ferroelectric Pca2_1 Hf0.5Zr0.5O2(111) film sandwiched between Ru(0001) electrodes under short-circuit conditions, 6 cation planes thick, ordered alloy, hcp Ru strained to fit the film, abrupt single-domain model, polarization counted from cubic fluorite, with 1/2 O added and 1/2 H added for each outermost cation at its top interface, polarized toward the top interface, at the interface that the polarization points toward by r2SCAN+rVV10 (remark: not checked against measurements; the film became distorted at an interface; the film reconstructed here) => areal density of O-H bonds 2.2 per nm², shortest length of O-H bonds 0.98 Å, mean length of O-H bonds 0.98 Å